First-principles data

Task: estimate the r2SCAN result for the (111) surface of Co2P in Pnma.
Answer: surface formation energy 2.00 J/m2

Task: estimate the r2SCAN result for NiCu7 in Fm-3m.
Answer: mass per unit volume 9.27 g/cc, energy relative to competing phases 6 meV/atom, cohesion energy 3.98 eV per atom and N(E_F) 0.30 per eV per atom

Task: estimate the r2SCAN result for BiCuLi2 in F-43m, cubic.
Answer: volume per atom 17.0 Å^3/atom

Task: estimate the Boltzmann equation in PET-OMat, on a structure that the potential relaxed and DFT didn't result for MgNiO2 in Fd-3m (temperature: 300).
Answer: MLIP-BTE ratio of four-phonon to total scattering for heat-conducting modes at T = 300 K 4.8 %, thermal-conductivity-weighted median phonon mean free path at 300 K from the BTE with a machine-learning interatomic potential 63.3 nm, κ_lat (a axis, 300 K, MLIP-BTE) 18.66 W/m·K, lattice thermal conductivity along the b axis at 300 K from the Boltzmann transport equation with a machine-learning potential 18.66 W/m·K and c-axis lattice thermal conductivity at 300 K from the Boltzmann transport equation with a machine-learned potential 18.66 W/m·K

Task: estimate the HSE06 result for Tm3Ca2As3TeS in Cm, monoclinic (remark: 4f levels left out).
Answer: calculated E_g (direct) 1.23 eV

Task: estimate the r2SCAN+U result for TiCuO3 in C2/m, monoclinic (remark: without LO-TO splitting).
Answer: maximum zone-center phonon frequency (no LO-TO splitting) 741 cm⁻¹

Q: What does r2SCAN's bands fitted to HSE06's (with spin-orbit coupling) give for MgAs2Te2Se2 in Pnma, orthorhombic?
A: The band-gap energy of the bands employed, from HSE06 with spin-orbit coupling (SOC) is 0.83 eV.

Q: What does r2SCAN+rVV10 give for a (1 0 0)-oriented BiSrK surface in Pnma, orthorhombic?
A: The valence band maximum below the vacuum level is 2.84 eV.